{"compound": "bare GaAs(110)", "system": "surface As atom (bonded to 3 Ga, and to W of the adsorbate; 0.2 Å below the adsorbate-free surface's top heavy atom) beside intact adsorbed WF6, coverage 0.74 per nm²", "method": "r²SCAN ΔSCF on r²SCAN+rVV10 geometries", "remark": "its lab check passed, but had no case like this", "As 3d5/2 CLS relative to the substrate component [eV]": 0.22, "As 3d5/2 core-level shift excluding final-state screening, relative to the same line of the substrate [eV]": 0.15, "final-state (screening) contribution to the As 3d5/2 binding energy shift from the substrate line [eV]": 0.07}